Q: What does r²SCAN+rVV10 fit to orders give for CrNCl (space group Pmmn)?
A: The magnon band width W_mag (fit to spin configurations) is 649 meV, the Curie–Weiss temperature Θ_CW from exchange parameters fitted to magnetic orderings is 1627 K and the magnetic ordering temperature T_ord in the mean-field approximation (energy-mapping method) is 1627 K.

Q: What does r²SCAN+U fit to orders give for rhombohedral actinium nickel manganese oxide Ac2NiMnO6 (space group R-3)?
A: The magnon band width W_mag (fit to spin configurations) is 239 meV, the Curie–Weiss temperature Θ_CW from exchange parameters fitted to magnetic orderings is 461 K, the MFA Curie temperature from a fit to different magnetic orderings is 497 K and the spin-wave stiffness constant from a fit to the energies of magnetic configurations is 191 meV Å².

Q: What does r²SCAN+rVV10 fit to orders give for hexagonal GdIBr (space group P6_3mc)?
A: The magnon band width W_mag (fit to spin configurations) is 74 meV, the Curie–Weiss temperature Θ_CW from exchange parameters fitted to magnetic orderings is 712 K and the MFA Curie temperature from a fit to different magnetic orderings is 712 K.

Task: estimate the r²SCAN+rVV10 fit to orders result for MnNBr (space group Pmmn).
Answer: magnon band width W_mag (fit to spin configurations) 98 meV, Curie–Weiss temperature Θ_CW from exchange parameters fitted to magnetic orderings 337 K and magnetic ordering temperature T_ord in the mean-field approximation (energy-mapping method) 337 K